Simulation summary

We ran r2SCAN+rVV10 on monoclinic aluminum niobate (space group C2/m) (-0.8% uniaxial strain parallel to [010]) and found that its harmonic mean of the directional hole effective masses is 2.889 m0.
When rhombohedral LuAlB2O6 (space group R-3) is calculated with PBEsol (remark: doubtful), the harmonic mean of the directional hole effective masses is 1.274 m0.
We ran r2SCAN+D3(BJ) on monoclinic W2MoS4Te2 (space group Cm) (+2% uniaxial strain parallel to [010]) and found that its harmonic mean of the directional hole effective masses is 0.791 m0, its strain energy is 4.453 meV per atom and its σ (uniaxial, tension positive) is 3.501 GPa.
When rhombohedral Pb7S3SeTe3 (space group R3m) is calculated with r2SCAN, the harmonic mean of the directional hole effective masses is 0.224 m0.
When tetragonal YScCu2O2Se2 (space group P4mm) is calculated with r2SCAN (remark: doubtful), the harmonic mean of the directional hole effective masses is 0.638 m0.
When rhombohedral scandium bismuth sulfide ScBiS3 (space group R3c) is calculated with PBEsol (remark: doubtful: two programs disagree under PBEsol), the harmonic mean of the directional hole effective masses is 0.936 m0.
When AlBNP (space group C2/m) is calculated with rev-vdW-DF2, the harmonic mean of the directional hole effective masses is 0.704 m0.
We ran r2SCAN+D3(BJ)-ATM on orthoenstatite-type magnesium metagermanate (-1.5% isotropic strain within the (001) plane) and found that its harmonic mean of the directional hole effective masses is 6.378 m0, its strain energy is 3.678 meV per atom and its average in-plane stress (σxx + σyy)/2 (tensile > 0) is -3.550 GPa.
When beta-sodium azide is calculated with PBEsol, the harmonic mean of the directional hole effective masses is 2.232 m0.
We ran r2SCAN+D3(BJ) on monoclinic C6H4N2O4 (space group P21/c) (pressure: 3 GPa) (remark: doubtful) and found that its harmonic mean of the directional hole effective masses is 2.715 m0.
When rhombohedral MgZn4S3Se2 (space group R3m) is calculated with vdW-DF-cx, the harmonic mean of the directional hole effective masses is 0.384 m0.
When monoclinic rubidium potassium gold phosphide RbKAuP (space group P21/m) is calculated with r2SCAN, the harmonic mean of the directional hole effective masses is 1.633 m0.
When rhombohedral GaSiP (space group R3m) is calculated with optB88-vdW, the harmonic mean of the directional hole effective masses is 0.237 m0, the G_VRH is 54.75 GPa, the Hill Young's modulus EH is 133.0 GPa, the elastic stiffness coefficient c11 is 156.0 GPa and the elastic stiffness coefficient c12 is 44.37 GPa.
When scheelite-type barium tungstate ([001], [110] shear strain component = +4.5%) is calculated with r2SCAN (remark: doubtful), the harmonic mean of the directional hole effective masses is 3.054 m0.
When rhombohedral Cd3ZnS2Te2 (space group R3m) is calculated with MS0, the harmonic mean of the directional hole effective masses is 0.262 m0.
We ran PBEsol+D3(BJ) on orthorhombic CsSnI2Br (space group Pmmm) and found that its harmonic mean of the directional hole effective masses is 0.242 m0.
When KNa4I5 (space group Immm) is calculated with AM05, the harmonic mean of the directional hole effective masses is 0.895 m0.
We ran r2SCAN+D3(BJ) on triclinic C11H15AgCl2N2O2 (space group P1) and found that its harmonic mean of the directional hole effective masses is 3.586 m0.
We ran r2SCAN on monoclinic Cd3ZnTe2Se2 (space group Pm) (P1 site ordering, fraction of unlike pairs = 58%) and found that its harmonic mean of the directional hole effective masses is 0.234 m0.
When orthorhombic Cu2ZnSiS4 (copper zinc silicon sulfide) (space group Pmn21) is calculated with r2SCAN, the harmonic mean of the directional hole effective masses is 0.811 m0.
When rhombohedral ZrTeFI (space group R3m) is calculated with r2SCAN+D3(BJ), the harmonic mean of the directional hole effective masses is 0.838 m0, the G_VRH is 17.29 GPa, the Hill Young's modulus EH is 44.56 GPa, the elastic stiffness coefficient c11 is 105.8 GPa and the elastic stiffness coefficient c12 is 50.04 GPa.
When Li2MgCdN2 (space group R3m) is calculated with PBEsol, the harmonic mean of the directional hole effective masses is 0.345 m0, the G_VRH is 56.72 GPa, the Hill Young's modulus EH is 142.9 GPa, the elastic stiffness coefficient c11 is 168.8 GPa and the elastic stiffness coefficient c12 is 45.05 GPa.
When unstrained ZnO (P63mc) is measured, the hole mass is 0.59 m_e (overall value). When wurtzite ZnO (space group P63mc) (+1.2% biaxial strain in the (10-10) plane) is calculated with SCAN+rVV10, the harmonic mean of the directional hole effective masses is 0.559 m0, the strain energy is 1.909 meV per atom and the average in-plane stress (σxx + σyy)/2 (tensile > 0) is 2.264 GPa.
We ran PBEsol+D3(BJ) on triclinic C4H15B11Br6Sn (space group P-1) (remark: doubtful) and found that its harmonic mean of the directional hole effective masses is 2.841 m0.
When Na2NiPbO4 (space group P2/m) is calculated with HSE06 (remark: doubtful), the harmonic mean of the directional hole effective masses is 1.608 m0.
When monoclinic silver phosphide Ag3P11 (space group Cm) (-1.5% isotropic strain within the (001) plane) is calculated with mTASK, the harmonic mean of the directional hole effective masses is 0.338 m0.
We ran WC on rhombohedral AlH3 (aluminum hydride) (space group R-3c) (pressure: 15 GPa) and found that its harmonic mean of the directional hole effective masses is 0.642 m0.
When trigonal Pb5HgS3Te3 (space group P3m1) is calculated with PBEsol (remark: doubtful: the gap is so narrow that the bands may be inverted), the harmonic mean of the directional hole effective masses is 0.374 m0.
We ran MS1 on tetragonal LiBa4TaNb2O12 (space group I4/mmm) (remark: doubtful) and found that its harmonic mean of the directional hole effective masses is 1.400 m0.
When cubic cesium silver rhodium fluoride Cs2AgRhF6 (space group Fm-3m) is calculated with LAK, the harmonic mean of the directional hole effective masses is 5.691 m0.
When CsBe2I5 (space group C2) is calculated with SCAN (remark: doubtful), the harmonic mean of the directional hole effective masses is 0.927 m0.
We ran optPBE-vdW on monoclinic C2As4O4Se3 (space group C2/c) (remark: doubtful) and found that its harmonic mean of the directional hole effective masses is 1.106 m0.